Simulation summary

Within HSE12, a neutral La vacancy in Mg6La2Si3 [P31m] (66-atom cell) is found to have an electronic density of states near the Fermi level (within about 0.4 eV) of 0.203 states/eV per atom. A slab model of the (001) surface of Ni2PtCo3 (approx. thickness 10 Å, Ru instead of the outermost Co) was studied in DFT (PBEsol), where its mean NN distance equals 2.488 Å, its height difference Δz between the highest and lowest atoms equals 9.068 Å and its separation between a replacement atom and the closest atom in the rest of the thin film equals 2.541 Å. Within DFT (PBEsol), ScTa4Fe5 [P4/mmm] is found to have an electronic density of states near the Fermi level (within about 0.2 eV) of 0.729 states/eV per atom, a spin polarisation near the Fermi level of 67.26 % and a largest local spin magnetic moment μ_spin of 1.130 Bohr magnetons. The (11-20) face of rhombohedral CsBrF6 [R-3m, rhombohedral] (8.6 Å thick layer) was studied in HSE06 hybrid DFT, where its computed smallest direct gap equals 4.660 eV. trigonal VBaAsO6 [P312, trigonal] was studied in r2SCAN meta-GGA, where its electron band mass equals 1.11 m0. monoclinic MoTa6C7 [C2/m, monoclinic] was studied in SG4, where its electronic density of states near the Fermi level (within about 0.4 eV) equals 0.335 states/eV per atom. Within r2SCAN+SOC, the (100) face of tetragonal Pt4Rh4Mo [I4/mmm, tetragonal] (8.2 Å thick layer) is found to have an electronic density of states near the Fermi level (within about 0.2 eV) of 1.416 states/eV per atom. orthorhombic HfFe2Si2 [Pbcm, orthorhombic] was studied in DFT (PBEsol), where its average volume per atom equals 12.7 Å^3/atom. Within r2SCAN meta-GGA, tetragonal AlZn2Ag9 [P4/mmm, tetragonal] is found to have an a-axis length of 4.085 Å and a lattice parameter c of 11.89 Å. Within optPBE-vdW, NiAuSn6 [C2/m] (remark: doubtful: it includes the strain energy of another functional's geometry) is found to have an E_form of -0.04 eV per atom. Within MACE-MPA-0 (machine-learned potential), Ba substituting for Cs in CsPbAs [Cm] (1 in 12) is found to have an energy of substitution of -0.72 eV. The (110) face of tetragonal CuGeP2 [I-42d, tetragonal] (5.6 Å thick layer) was studied in r2SCAN+D3(BJ), where its electronic density of states near the Fermi level (within about 0.2 eV) equals 0.618 states/eV per atom. orthorhombic TaAgSeS2 [Cmcm, orthorhombic] was studied in r2SCAN meta-GGA, where its mean separation ⟨d⟩ between selenium and its 4 closest neighbors equals 2.575 Å. Within DFT (PBEsol), the (100) surface of PrCoGe [P4/nmm] (4.1 Å film) is found to have a mean NN distance of 2.339 Å, a z_max − z_min of the slab's atomic positions of 2.280 Å and a shortest interatomic distance d_min of 2.331 Å. Within r2SCAN-L, hafnium on the titanium site (Hf_{Ti}) in trigonal Al2Ta5TiC4 [P3m1, trigonal] (1/4 substitution) (remark: doubtful: it includes the strain energy of another functional's geometry) is found to have an energy of substitution of 0.17 eV. Within HISS, the (101) face of tetragonal Sn2Rh [I4/mcm, tetragonal] (4.2 Å thick layer) is found to have an electronic density of states near the Fermi level (within about 0.2 eV) of 0.481 states/eV per atom. Within HSE06 hybrid DFT, monoclinic Co2TiSe3 [P2_1/m, monoclinic] is found to have an electronic density of states near the Fermi level (within about 0.4 eV) of 0.169 states/eV per atom, a spin polarisation near the Fermi level of -90.36 % and a largest local spin magnetic moment μ_spin of 2.065 Bohr magnetons. A neutral strontium-on-lanthanum antisite (Sr_{La}) in rhombohedral RuLa2SrO6 [R-3, rhombohedral] (30-atom supercell) was studied in r2SCAN meta-GGA, where its net spin magnetisation per cell equals 7 Bohr magnetons and its largest local spin magnetic moment μ_spin equals 1.751 Bohr magnetons. Within r2SCAN0, triclinic AgV2O6 [P-1, triclinic] (remark: doubtful) is found to have a computed largest Eg near the Fermi energy of 3.030 eV. Within DFT (PBEsol), the (10-11) surface of BaMg3 [P63/mmc] (8.2 Å film) (remark: doubtful) is found to have an electronic density of states near the Fermi level (within about 0.2 eV) of 0.976 states/eV per atom. Within HSE06 hybrid DFT, the (001) face of tetragonal Ni4HfP2 [P4_2/mnm, tetragonal] (3.5 Å thick layer) is found to have an E_vac − E_VBM of 4.79 eV. Within HISS+SOC, a slab model of the (100) surface of In3Au (approx. thickness 10 Å, Cu instead of the outermost In) (remark: doubtful: the cells may differ in a second way, such as a distortion that only some of them made, so their differences needn't come from the stated change) is found to have a work function Φ of 4.35 eV. Within DFT-LDA, the (10-10) face of rhombohedral Sc2GeSe [R-3m, rhombohedral] (4.4 Å thick layer) (remark: doubtful: it includes the strain energy of another functional's geometry) is found to have a surface energy of 1.27 J m⁻². Within HSE06 hybrid DFT, As substituting for N (site 2 of 4) in AlB3N4 [R3m] (25% As) is found to have a computed energy gap between occupied and unoccupied states of 0.000 eV. Within DFT (PBEsol), a slab model of the (001) surface of Pt2Mo (approx. thickness 12 Å, Au instead of the outermost Pt) is found to have a work function Φ of 5.33 eV. Within rVV10, the (10-10) face of hexagonal AlCu5 [P-62m, hexagonal] (15.3 Å thick layer) is found to have a work function Φ of 4.66 eV. Within HISS, the (110) surface of La2Ti2O7 [C2/m] (11.6 Å film) (remark: doubtful: it includes the strain energy of another functional's geometry) is found to have a surface energy of 0.85 J m⁻². A neutral aluminum vacancy (Vac_{Al}) in D03-type AlV3 (32-atom supercell, V-rich conditions) was studied in DFT (PBEsol), where its defect formation enthalpy ΔHf equals 2.08 eV. Tantalum on the niobium site (Ta_{Nb}) in L10 IrNb (1/16 substitution) was studied in optB88-vdW, where its electronic density of states near the Fermi level (within about 0.4 eV) equals 0.838 states/eV per atom. As substituting for Te in W2Se3Te [P2/m] (1 in 4) was studied in r2SCAN+D3(BJ), where its a-axis length equals 5.795 Å, its b equals 3.348 Å, its lattice parameter c equals 13.23 Å, its average distance from the dopant site to its 3 nearest neighbors equals 2.538 Å and its ΔV_atom/V_atom equals -1.779 %. Within r2SCAN+SOC, the (110) face of tetragonal LaMgSi2 [I4_1/amd, tetragonal] (7.6 Å thick layer) (remark: doubtful: it includes the strain energy of another functional's geometry) is found to have a surface energy of 1.07 J m⁻². Within r2SCAN+SOC, the (0001) face of rhombohedral Nb5Ta2 [R-3m, rhombohedral] (19.9 Å thick layer) is found to have a work function Φ of 3.94 eV.